First-principles data

Compound; Space group; System; Functional; Remark; Result
B19 IrW(001) slab; Pmma, orthorhombic; -; RPBE; on (001), next to Ir and W; "barrier to splitting gaseous H2O in RPBE 0.60 eV; barrier to splitting adsorbed H2O in RPBE 0.73 eV; transition-state energy for splitting H2O in RPBE 0.60 eV; energy of H2O's fragments side by side in RPBE -0.18 eV"
monoclinic AlAuPd₆(312̄) slab; C2/m, monoclinic; -; RPBE; on (31−2), nearest to Al and Pd; "barrier to splitting gaseous H2O in RPBE 0.44 eV; barrier to splitting adsorbed H2O in RPBE 0.58 eV; transition-state energy for splitting H2O in RPBE 0.44 eV; energy of H2O's fragments side by side in RPBE -0.27 eV"
Ti2MoReRh2C3; P63mc; (0001) surface; RPBE; on the second side of (0001), next to Rh; "barrier to splitting gaseous H2O in RPBE 0.77 eV; barrier to splitting adsorbed H2O in RPBE 0.93 eV; transition-state energy for splitting H2O in RPBE 0.77 eV; energy of H2O's fragments side by side in RPBE 0.10 eV"
tetragonal B₂Mo₃(201) slab; P4/mbm, tetragonal; -; RPBE; on (201), O next to Mo, H to B and Mo; "barrier to splitting gaseous H2O in RPBE 0.26 eV; barrier to splitting adsorbed H2O in RPBE 0.70 eV; transition-state energy for splitting H2O in RPBE 0.26 eV; energy of H2O's fragments side by side in RPBE -1.19 eV"
monoclinic AgCd₇Mg₈Te₁₆(100) slab; Pm, monoclinic; -; RPBE; on the first side of (100), O next to Mg, H to Te; "barrier to splitting gaseous H2O in RPBE 0.90 eV; barrier to splitting adsorbed H2O in RPBE 1.15 eV; transition-state energy for splitting H2O in RPBE 0.90 eV; energy of H2O's fragments side by side in RPBE 0.15 eV"
tetragonal La₂PbSb₂Te₃(001) slab; P4/nmm, tetragonal; -; RPBE; on (001), O nearest to Pb, H to Te; "barrier to splitting gaseous H2O in RPBE 1.71 eV; barrier to splitting adsorbed H2O in RPBE 1.81 eV; transition-state energy for splitting H2O in RPBE 1.71 eV"
monoclinic MoPd₂(001) slab; P2/m, monoclinic; -; RPBE; on (001), nearest to Pd; "barrier to splitting gaseous H2O in RPBE 1.33 eV; transition-state energy for splitting H2O in RPBE 1.33 eV; energy of H2O's fragments side by side in RPBE 0.87 eV"
cubic AlNi₂Zn(110) slab; Fm3̄m, cubic; -; RPBE; on (110), O next to Al, H to Ni; "barrier to splitting gaseous H2O in RPBE 0.41 eV; barrier to splitting adsorbed H2O in RPBE 0.63 eV; transition-state energy for splitting H2O in RPBE 0.41 eV"
tetragonal AuRuTa₂(001) slab; P4/nmm, tetragonal; -; RPBE; on (001), nearest to Au; "barrier to splitting gaseous H2O in RPBE 1.72 eV; transition-state energy for splitting H2O in RPBE 1.72 eV"
trigonal Ga₃Ni₂(011̄1) slab; P3̄m1, trigonal; -; RPBE; on (01−11), O next to Ga, H to Ni; "barrier to splitting gaseous H2O in RPBE 0.64 eV; barrier to splitting adsorbed H2O in RPBE 0.80 eV; transition-state energy for splitting H2O in RPBE 0.64 eV; energy of H2O's fragments side by side in RPBE -0.01 eV"